DFT results

| Compound | System | Functional | Remark | Result |
|---|---|---|---|---|
| thermal ALD of Ir on Ir(111) from IrCl3, then O2, then H2 | doses: 10 Pa for 2 s then 100 Pa for 10 s then 100 Pa for 10 s, with 5 s purges | a mean-field microkinetic model on RPBE//rev-vdW-DF2 (worse than guessing on published processes) | this model missed its lab check; etching; that may be false, as this functional puts deposition too far uphill; etching may be this functional's error | net Ir growth per cycle (200 °C) -30 atoms/nm²; net Ir growth per cycle (300 °C) -12000 atoms/nm²; net Ir growth per cycle (400 °C) -48000 atoms/nm² |
| two-step thermal ALD of IrSi on the Si termination of IrSi(011) (axis convention b < a < c) with the IrCl(CO)3 half-cycle followed by the SiH4 half-cycle | doses: 10 Pa for 2 s then 100 Pa for 10 s, with 5 s purges | a mean-field microkinetic model on optB88-vdW//rev-vdW-DF2 (worse than guessing on published processes) | this model missed its lab check; growth from the precursor alone may be false; the model has no sink for the precursor's carbon, so any that stays limits growth; some by-products' volatility is assumed; no growth of IrSi, with solid SiC favoured; that may be false, as this functional puts deposition too far uphill; not yet steady | net Ir growth per cycle (100 °C) 0.00 atoms/nm²; net Si growth per cycle (100 °C) 0.00 atoms/nm² |